DFT results

| crystal | symmetry | system | theory | bulk modulus [GPa] | measured |
|---|---|---|---|---|---|
| tin dioxide (SnO2) | R32 | - | DFT (PBE) | 23 | SnO2 (rutile, P42/mnm): bulk modulus = 218 GPa (K' assumed 7) |
| zinc-blende mercury sulfide | - | - | PW91 | 51 | HgS (phase not stated): bulk modulus = 68.6 GPa |
| LuScSi2O7 | C2 | - | MACE-MPA-0 (machine-learned potential) | 153 | - |
| CsGeClI2 | P4/mmm | - | PET-MAD-S 1.6 (machine-learned potential) | 21 | - |
| lithium nitride (Li3N) | P6/mmm | - | DFT (PBE) | 54 | - |
| Cu2GaAlO4 | P-3m1 | - | DFT (PBEsol) | 174 | - |
| Mg6AuPd | P4/mmm | - | EAM (force field) | 56 | - |
| Mg7Ta | Fm-3m | - | DFT (PBE) | 53 | - |
| HfWN2 | P-6m2 | - | PET-OMAD-S (machine-learned potential) | 291 | - |
| Pt4AgAuIn2 | P4/mmm | - | PET-OMat-S (machine-learned potential) | 158 | - |
| SiSn | Fm-3m | - | DFT (r2SCAN) | 73 | - |
| cubic perovskite BaMoO3 | Pm-3m | - | SevenNet-0 (machine-learned potential) | 137 | - |
| gamma-yttrium disilicate | - | - | r2SCAN+rVV10 | 145 | bulk modulus = 112 GPa (γ, ceramic) |
| SrMnNO2 | P4/mmm | - | PET-OMat-S (machine-learned potential) | 101 | - |
| PbGe | P6_3mc | - | DFT (PBEsol) | 42 | - |
| ZrVSi2 | Pmn2_1 | - | PET-OMat-S (machine-learned potential) | 151 | - |
| GaAl2P3 | P3m1 | - | DFT (r2SCAN) | 90 | - |
| AuAgZn2 | Fm-3m | - | DFT (r2SCAN) | 124 | - |
| Cs2AgPBr6 | P4/mmm | - | SevenNet-l3i5 (machine-learned potential) | 22 | - |
| PbSrZr2O6 | Fm-3m | - | DFT (LDA) | 180 | - |
| manganese(II) bromide (MnBr2) | C2/m | in the MnCl2 lattice | rVV10 | 61 | unstrained MnBr2 (P-3m1): bulk modulus = 18.7 GPa |
| Hf2CoNi3Si4 | C222 | - | PET-OMat-S (machine-learned potential) | 177 | - |
| SbScSe2Te | R3m | - | PBE+D3(BJ) | 41 | - |
| VW3Ge2Si6 | Cm | - | PET-MAD-S 1.6 (machine-learned potential) | 188 | - |